Calculated properties

RuH₂ on the Ru/Si-terminated CsCl-type RuSi(110) surface by rev-vdW-DF2 => smallest bond length between Ru of the adsorbate and Si of the surface 2.26 Å, minimum Ru(ads)-Ru(surf) bond distance 2.74 Å, smallest bond length between H of the adsorbate and Ru of the surface 1.79 Å, Ru–H bond length in the adsorbate 1.80 Å